First-principles data

| compound | system | functional | remark | result |
|---|---|---|---|---|
| a-SiO₂ (4.1 OH/nm²) | reaction O-H* + WF6 → O-WF5* + HF at a full inhibitor layer of acetic acid (bound by AcOH + OH* → C2H3O2* + H2O; 3.4 per nm²), 1.45 nm² supercell | r2SCAN+rVV10 | one patch of a glass that a learned potential made; the slab has a lower form | dTS(H–F), reacting atoms 1.07 Å; dTS(W–O), reacting atoms 2.07 Å; dTS(O–H), reacting atoms 1.29 Å; dTS(W–F), reacting atoms 2.19 Å |
| a-Al₂O₃ (7.2 OH/nm²) | reaction O-H* + MoF6 → O-MoF5* + HF at a full inhibitor layer of bis(dimethylamino)dimethylsilane (bound by SiMe2(NMe2)2 + H* → SiC4H12N* + C2H7N; 1.8 per nm²), 1.11 nm² supercell | r2SCAN+rVV10 | one patch of a glass that a learned potential made; the slab has a lower form | dTS(H–F), reacting atoms 1.11 Å; dTS(Mo–O), reacting atoms 1.92 Å; dTS(O–H), reacting atoms 1.22 Å; dTS(Mo–F), reacting atoms 2.31 Å |